First-principles data

According to HSE06-D3(BJ)//r2SCAN+rVV10 with a CCSD(T) cluster correction, the etch step (*O)2Si(CH3)2 + HF(g) → (*O)SiF(CH3)2 + *OH (HF breaking the Si-O back bond) on amorphous SiO2 with 4.1 Si-CH3 per nm² (at the Si that starts bonded to O at 1.64, O at 1.65, C at 1.84 and C at 1.85 Å, whose 1.65 Å bond breaks, 1.45 nm² cell) (remark: r2SCAN+rVV10 missed its lab check on barriers; may include the release of crowding strain; one patch of a glass that a learned potential made; one site of one small amorphous model) has an activation energy from the adsorbed state of 1.53 eV, an E(TS) − E(separated reactants) of 1.16 eV and a reverse activation barrier of 1.38 eV.
At the HSE06-D3(BJ)//r2SCAN+rVV10 level, the etch step (*Si)SiF3 + H2O(g) → *SiH + SiF3(OH)(g) (H2O breaking the last Si-Si back bond) on (111) surface of silicon with one H atop every top-layer Si atom (1.15 nm² supercell) (remark: r2SCAN+rVV10 missed its lab check on barriers) shows an activation energy from the adsorbed state of 1.59 eV, an energy of the transition state relative to the isolated reactants of 1.41 eV, an Ea,rev (from the adsorbed products) of 2.35 eV and an overall barrier height with desorption, max(Ej − Ei) for state j after state i of 1.59 eV.